First-principles data

Within AMSET without the carriers' screening of phonons (r2SCAN's bands fitted to HSE06's, with spin-orbit coupling), stannite-type ZnCu₂SiTe₄ is found to have a POP share of the total electron scattering rate at 300 K (pure crystal) of 85 %, an AMSET n-type PF_best/PF_worst at 300 K and the optimal doping for the best axis of 1.3, a (S²σ)_max along the best-performing axis (n-type, T = 300 K, AMSET) of 16.7 μW/(cm K²), a σ (AMSET, n_e = 10¹⁹ cm⁻³, T = 300 K) of 394 S/cm and an electron drift mobility μ computed using AMSET at a carrier density of 10¹⁹ cm⁻³ and 300 K of 246 cm² V⁻¹ s⁻¹.